PBEsol+SOC run on monoclinic wolframite ScNbO4, Ba atom occupying a Nb lattice site, 1 of 4 replaced (remark: doubtful) finished: net spin moment of the cell = 1.757 μB, largest spin moment on one atom = 0.398 μB, largest orbital moment on one atom, in size = 0.003 μB
DFT-HSE06 run on cubic Pd-Au compound Pd7Au in #225, Ni atom occupying a Pd lattice site (next to 2 Au and 10 Pd), 1 of 28 replaced (remark: doubtful) finished: net spin moment of the cell = 12.28 μB
PBEsol+U run on elpasolite-type K2LiFeF6, O atom occupying a F lattice site, 1 of 24 replaced finished: net spin moment of the cell = 19 μB, largest spin moment on one atom = 4.268 μB
DFT-PBEsol run on orthorhombic GaAl6P4As3 in #44, neutral Ga-on-P antisite (site 2 of 2), cell size N_atoms = 28 (remark: doubtful) finished: net spin moment of the cell = 0.498 μB, largest spin moment on one atom = 0.077 μB
DFT-PBEsol run on cubic Zr-Nb-Mn compound ZrNbMn2 in #225, Ta atom occupying a Nb lattice site, 1 of 8 replaced (remark: doubtful) finished: net spin moment of the cell = 3.135 μB
DFT-r2SCAN run on monoclinic MnCl4 (manganese chloride) in #13, neutral Cl self-interstitial, cell size N_atoms = 30 finished: net spin moment of the cell = 19 μB, largest spin moment on one atom = 3.632 μB
MS-PBEl run on Heusler Co2MnGa in #225, Pd atom occupying a Mn lattice site, 1 of 8 replaced (remark: doubtful) finished: net spin moment of the cell = 31.46 μB
HSE12s run on MoPd6Al in P4/mmm, Sn substituting for Al, 1 in 4 (remark: doubtful) finished: net spin moment of the cell = 7.41 μB
DFT-PBEsol run on triclinic ReGe5N6O3 in #1, intermediate defect pair finished: net spin moment of the cell = 2 μB, largest spin moment on one atom = 0.407 μB, interaction energy of the pair (negative for attraction) = -0.275 eV
optPBE-vdW run on monoclinic MgZnSnO4 (magnesium zinc tin oxide) in #8, neutral Mg monovacancy (6-fold site), cell size N_atoms = 28 finished: net spin moment of the cell = 1.999 μB, largest spin moment on one atom = 0.635 μB
HSE12s run on Sr2MnFeO6 in P4/mmm, neutral B interstitial, 40-atom cell finished: net spin moment of the cell = 31 μB, largest spin moment on one atom = 4.051 μB
HISS run on monoclinic Zn2Cr3O8 (zinc chromium oxide) in #12, Ga atom occupying a Zn lattice site, 1 of 4 replaced finished: net spin moment of the cell = 13 μB, largest spin moment on one atom = 2.285 μB